single Cu atom on freestanding graphene containing a V6 pore (one missing hexagon)
functional: RPBE on r²SCAN+rVV10 geometries
remark: the same calculation in r2SCAN+rVV10 missed its lab check
binding energy (at its deepest site, against the free atom, positive if bound): 4.90 eV
energy relative to an adatom on the pristine sheet (at its deepest site): -5.00 eV

gaseous AlMeBr⁺, singlet, cation of: bromo(methyl)aluminium
functional: ωB97X-D3(BJ)
zero-point energy: 1.015 eV
lowest harmonic wavenumber: 128 cm-1
highest harmonic wavenumber: 3159 cm-1